* GaInCu2Se4 (space group I-4, No. 82): LDA+U mixing enthalpy with respect to I-42m CuInSe2 and I-42m CuGaSe2 -4.913 meV per atom